Within r²SCAN, Ag$_3$Au$_4$Al$_2$ (C2/m, #12) is found to have a colour CIELAB (L*) of 87, a colour CIELAB (a*) of 1, a colour CIELAB (b*) of 5 and a colour CIELAB (C*) of 5.

Within r²SCAN, Hf$_4$C$_2$As (Cmcm, #63) is found to have a colour CIELAB (L*) of 71, a colour CIELAB (a*) of 4, a colour CIELAB (b*) of 4 and a colour CIELAB (C*) of 6.

Within r²SCAN, Cu2Se3S (Pm) is found to have a colour CIELAB (L*) of 57, a colour CIELAB (a*) of 1, a colour CIELAB (b*) of -14 and a colour CIELAB (C*) of 14.

Within r²SCAN, Sc$_2$Ru$_3$Sn (P-3m1, #164) is found to have a colour CIELAB (L*) of 74, a colour CIELAB (a*) of -4, a colour CIELAB (b*) of 4 and a colour CIELAB (C*) of 5.